Computed values

Q: What does r2SCAN give for SrRu3O9 in P-3m1?
A: The density ρ is 4.79 g/cm3, the E_compound − E_competing phases is 68 meV/atom, the cohesive energy E_c is 4.92 eV/atom and the D(E_F) is 0.39 per eV per atom.

Task: estimate the r2SCAN result for Sr5VSb4 in P1.
Answer: density ρ 4.83 g/cm3, E_compound − E_competing phases 33 meV/atom and cohesive energy E_c 3.48 eV/atom